compound; space group; system; theory; remark; result
CrNb3; Fm-3m; (110) surface, film thickness 11.2 Å; DFT-r2SCAN; -; work function 4.54 eV
BaCrP2O7; P-1; -; DFT-r2SCAN; -; largest spin moment on one atom 3.303 μB
GeBiGaTe4; R3m; -; rev-vdW-DF2; -; density of states within about 0.2 eV of the Fermi level 0.298 states/eV per atom
GaAu2Sb; I-42d; -; PET-OMat-S (machine-learned potential); without LO-TO splitting; highest zone-center phonon frequency 210 cm-1
GaZr3N; Cmcm; (110) surface, film thickness 9.7 Å; DFT-HSE06; -; density of states within about 0.2 eV of the Fermi level 0.565 states/eV per atom
ZnLiCl3; C2/m; V_Zn^{0} defect, supercell of 30 atoms; r²SCAN+D3(BJ); -; "net spin moment of the cell 2 μB; largest spin moment on one atom 0.861 μB"
Ti2FePtSb2; Fdd2; Si substituting for Sb, 1 in 8; vdW-DF-C09; doubtful: the moment doesn't fit the electron count, so bands are partly filled on this k-mesh; "net spin moment of the cell 0.869 μB; largest spin moment on one atom 0.469 μB"
Nb2Ti3C4; C2/m; -; PBEsol+DMFT; -; "largest lasting moment of a d shell in the paramagnet 0.095 μB; largest instantaneous moment of a d shell 1.671 μB"
Ni4Fe5Mn; P4mm; -; MEAM (force field); without LO-TO splitting; highest zone-center phonon frequency 266 cm-1
nickel (Ni); Fm-3m; Sc_Ni defect, site fraction 1/27; OFR2; doubtful; net spin moment of the cell 14.35 μB
Pd5Pt; P-6m2; -; DFT-PBEsol; -; volume 14.7 Å³/atom
C11b PdTi2; -; Ga_Pd defect, site fraction 1/9; DFT-HSE06; -; density of states within about 0.4 eV of the Fermi level 0.497 states/eV per atom